Calculated properties

* CrO$_{15}$Re$_2$Ta$_2$ [C2], (001) surface: r2SCAN+rVV10 ionization potential (semilocal DFT) 9.13 eV, χ (semilocal DFT) 7.48 eV
* CsNdTe2 [R-3m], (10-14) surface, atoms: as cut: r2SCAN+rVV10 (remark: 4f levels left out) ionization potential (semilocal DFT) 4.41 eV, χ (semilocal DFT) 2.97 eV
* Ba$_2$BeF$_2$S$_2$ [Ibam], (001) surface, atoms: as cut: r2SCAN+rVV10 ionization potential (semilocal DFT) 5.79 eV, χ (semilocal DFT) 1.95 eV
* InKNa$_2$O$_8$P$_2$ [P$\bar{3}$], (01$\bar{1}$1) surface: r2SCAN+rVV10 (remark: about 1.2 eV more on a face of like energy; a learned potential puts a cut that couldn't be used 0.07 J/m² lower) ionization potential (semilocal DFT) 5.82 eV, χ (semilocal DFT) 1.31 eV
* B$_3$Ba$_4$LaO$_9$Te [C222$_1$], (010) surface: r2SCAN+rVV10 (remark: about 0.4 eV less on a face of like energy; a learned potential puts a cut that couldn't be used 0.15 J/m² lower; the crystal distorts in a learned potential) ionization potential (semilocal DFT) 5.07 eV, χ (semilocal DFT) 1.82 eV
* GeO$_6$Si$_2$ [Pnma], (100) surface, against: GaAs: r2SCAN+rVV10 ionization potential (semilocal DFT) 8.84 eV, χ (semilocal DFT) 4.09 eV
* CdP$_{16}$Zn$_7$ [C2], (001) surface: r2SCAN ionization potential (semilocal DFT) 4.60 eV, χ (semilocal DFT) 3.04 eV
* Li2SnTeO6 [R3], (11-20) surface: r2SCAN+rVV10 (remark: about 1.0 eV less on a face of like energy) ionization potential (semilocal DFT) 8.56 eV, χ (semilocal DFT) 5.78 eV
* Al$_2$GaHg$_2$InS$_8$ [P$\bar{4}$], (102) surface: r2SCAN+rVV10 (remark: a learned potential puts a cut that couldn't be used 0.09 J/m² lower) ionization potential (semilocal DFT) 6.82 eV, χ (semilocal DFT) 4.44 eV
* HfO$_4$Th [C2/c], (010) surface: r2SCAN (remark: about 0.8 eV less on a face of like energy) ionization potential (semilocal DFT) 7.59 eV, χ (semilocal DFT) 2.41 eV
* LaNO$_2$Si [C2/c], (10$\bar{1}$) surface: r2SCAN ionization potential (semilocal DFT) 5.94 eV, χ (semilocal DFT) 1.72 eV
* ClHHg$_2$S$_2$ [P2$_1$/m], (001) surface: r2SCAN+rVV10 ionization potential (semilocal DFT) 5.60 eV, χ (semilocal DFT) 4.63 eV